{"compound": "regular Hf atom (as a self-trapping site) near the interface of La-doped HfO2/SiO2 on Si(001)", "system": "0.7 Å into the amorphous HfO2 from interface 2, the first interface of SiO2 with HfO2, at a site bonded to 5 O", "method": "HSE06 hybrid DFT", "remark": "one site in one model; shallow levels aren't counted", "stable charge across the gap of Si [e]": 0.00}
{"compound": "SiO2 on (001) silicon (model 2)", "system": "Si dangling bond (backed by three Si, a centre of the Pb family) with added F near the interface, 1.1 Å into the Si from interface 1", "method": "r2SCAN meta-GGA", "remark": "one site in one model; shallow levels aren't counted; a lower structure may be missing", "stable charge across the gap of Si [e]": 0.00}